DFT results

r2SCAN meta-GGA run on a Ge dangling bond (backed by two Ge and one O) near the interface of Al2O3 on Ge(001), 0.3 Å into the Ge from interface 2, the lower (001) face of Ge against Al2O3, total charge 0, reaction: Ge• + HF → Ge-F + H (remark: one path at one site in one model; the released atom ends up bonded, not free; a doubtful saddle; no saddle lies above both ends; not checked against measurements) finished: reverse activation energy = 0.22 eV
r2SCAN meta-GGA run on regular O site near the interface between amorphous InGa₃Zn₂O₈ and amorphous HfO₂ on top of it, 4.0 Å into the amorphous InGa3Zn2O8 from interface 2, total charge +1, reaction: O-H → H on another O, sought towards the channel's middle (remark: one path at one site in one model; may include a change elsewhere in the stack; the products have a lower arrangement; not checked against measurements) finished: reverse activation energy = 0.26 eV, ΔE_rxn = 0.82 eV
HSE06 hybrid DFT run on an O vacancy near the interface of amorphous HfO2 on amorphous Al2O3, 1.9 Å into the amorphous HfO2 from interface 1, total charge +2, reaction: H in the O vacancy + H on a nearby anion → the vacancy + H2 (remark: one path at one site in one model; not checked against measurements) finished: reverse activation energy = 2.50 eV
RPBE//r2SCAN+rVV10 run on AlN(101̄0) with each topmost Al capped by one NH₂ and each topmost N by one H, etch step *Al + *NH2 + HF(g) → *Al-F + NH3(g) (HF turning NH2 into NH3), simulation box with 0.93 nm² in-plane area (remark: not checked against measurements; a higher saddle may lie on the way; the saddle covers only a later part of the step; the saddle covers only part of the step) finished: activation energy of the reverse reaction starting from the adsorbed products = 1.48 eV
r2SCAN+rVV10 run on O₂Si≡Si• centre near the SiO₂/Si(110) interface, 1.4 Å into the amorphous SiO2 from interface 1, total charge 0, reaction: Si• + NH3 → Si-NH2 + H (remark: one path at one site in one model; the released atom ends up bonded, not free; an end point may not be fully relaxed; more than one step, with one saddle converged; the path dips below its end; not checked against measurements) finished: reverse activation energy = 0.69 eV
HSE06-D3(BJ)//r2SCAN+rVV10 run on fluorinated monoclinic ZrO2(-111), with 18.0 F per nm², etch step *ZrF4 + HCl(g) → *ZrF4-Cl + H (on 1 O) (HCl splitting its H-Cl bond), at a site with one Zr that starts bonded to O at 1.97, O at 1.99, O at 2.24, F at 2.02, F at 2.07, F at 2.16 and F at 2.36 Å, 1.33 nm² cell (remark: not checked against measurements; a lower path may exist; the product is barely a minimum; the saddle may be that of another motion; the surface is metastable, as it has a lower form) finished: reverse activation energy = 0.00 eV
HSE06 hybrid DFT run on an O vacancy near the interface of amorphous Y2O3 on amorphous SiO2, 0.7 Å into the amorphous Y2O3 from interface 1, total charge +1, reaction: H in the O vacancy → the vacancy + H on a nearby anion (remark: one path at one site in one model; the products have a lower arrangement; not checked against measurements) finished: reverse activation energy = 0.80 eV, ΔE_rxn = 1.93 eV
RPBE run on O vacancy near the interface of SiO₂ on Si-strained Si₀.₇₅Ge₀.₂₅(001), 0.9 Å into the Si0.75Ge0.25 from interface 1, total charge 0, reaction: Si-Si + HF → Si-F + H-Si (remark: one path at one site in one model; not checked against measurements) finished: reverse activation energy = 2.02 eV
RPBE//r2SCAN+rVV10 run on hydroxylated low-cristobalite SiO₂(101) with 4.9 non-geminal silanols per nm², etch step (*O)Si(OH)3 + H2O(g) + H2O(g) → *OH + H2O(g) + Si(OH)4(g) (H2O breaking the last Si-O back bond, with a second H2O as the proton's relay; once the site has reacted with 2 H2O), periodic surface cell, 1.63 nm² in area (remark: r2SCAN+rVV10 missed its lab check on barriers; a higher saddle may lie on the way; the saddle covers only a later part of the step; the saddle covers only part of the step) finished: activation energy of the reverse reaction, measured from the adsorbed products = 2.89 eV
rev-vdW-DF2//r2SCAN+rVV10 run on Si(111) whose top-layer Si atoms each carry one Br, etch step (*Si)3SiBr + Br(g) → (*Si)2SiBr2 + *Si• (Br• breaking the Si-Si back bond), periodic surface cell, 1.15 nm² in area (remark: r2SCAN+rVV10 missed its lab check on barriers; a higher saddle may lie on the way; a ligand bridges two atoms, which the equation doesn't show; a lower path may exist; its electronic state is in doubt; other bonds change too; semilocal DFT tends to lower or remove radicals' barriers; the product isn't quite the equation's; the saddle covers only part of the step) finished: reverse activation energy = 0.23 eV
RPBE//r2SCAN+rVV10 run on Si₀.₅Ge₀.₅(100)(2×1) with two Cl per dimer (one on each atom), etch step (*Ge)(*Si)(*SiCl)GeCl + HCl(g) → (*Ge)(*SiCl)GeCl2 + *SiH (HCl breaking the Ge-Si back bond), at the Ge that starts bonded to Cl at 2.16, Si at 2.41, Si at 2.47 and Ge at 2.44 Å, whose 2.41 Å bond breaks, 1.22 nm² cell (remark: r2SCAN+rVV10 missed its lab check on barriers; a higher saddle may lie on the way; a lower path may exist; one random arrangement of the alloy; other bonds change too; the product probably lies well above its usual form) finished: reverse activation energy = 0.76 eV
r2SCAN+rVV10 run on GaN(101̄0) with each topmost Ga capped by one NH₂ and each topmost N by one H, etch step *Ga + *NH2 + HF(g) → *Ga-F + NH3(g) (HF turning NH2 into NH3), simulation box with 0.99 nm² in-plane area (remark: not checked against measurements; a barrierless path may exist; a higher saddle may lie on the way; the saddle covers only a later part of the step; the saddle covers only part of the step) finished: activation energy of the reverse reaction starting from the adsorbed products = 0.72 eV
ωB97M-V//r2SCAN+rVV10 run on Ge(110) whose top-layer Ge atoms each carry one H, etch step (*Ge)GeF3 + HF(g) + NH3(g) → *GeH + GeF4(g) + NH3(g) (HF breaking the last Ge-Ge back bond, with NH3 as the proton's relay; once the site has reacted with 2 HF), periodic surface cell, 1.36 nm² in area (remark: r2SCAN+rVV10 missed its lab check on barriers; a higher saddle may lie on the way; a lower path may exist; the saddle covers only a later part of the step; the saddle covers only part of the step) finished: activation energy of the reverse reaction, measured from the adsorbed products = 0.78 eV
HISS run on threefold-coordinated C atom (Si_3≡C•) near the interface of SiO₂ on polar 4H-SiC faces, 0.8 Å into the 4H-SiC from interface 2, the C face, (000-1), of 4H-SiC against SiO2, total charge 0, reaction: C• + H2 → C-H + H (remark: one path at one site in one model; the products have a lower arrangement; the same calculation in HSE06 missed its lab check) finished: reverse activation energy = 0.26 eV, ΔE_rxn = -0.13 eV
RPBE//r2SCAN+rVV10 run on H-terminated 4H-SiC(0001) (one H per surface Si atom), etch step (*C)2SiF2 + HF(g) → (*C)SiF3 + *CH (HF breaking the Si-C back bond; once the site has reacted with 1 HF), simulation box with 0.98 nm² in-plane area (remark: r2SCAN+rVV10 missed its lab check on barriers; on the hexagonally stacked one of this polytype's two terraces; other bonds change too) finished: reverse activation energy = 2.87 eV
HISS run on Si dangling-bond defect backed by Ge, O and Si, one each, near the interface of HfO₂/SiO₂ on Si₀.₇₅Ge₀.₂₅(001) strained to Si, 0.6 Å into the Si0.75Ge0.25 from interface 1, the upper (001) face of Si0.75Ge0.25 against SiO2, total charge -1, reaction: Si-H → H in one of that atom's back bonds (remark: one path at one site in one model; the end is hardly a minimum; a carrier stays in the bands, so the reacting atoms have another charge; the same calculation in HSE06 missed its lab check) finished: reverse activation energy = 0.06 eV, ΔE_rxn = 2.38 eV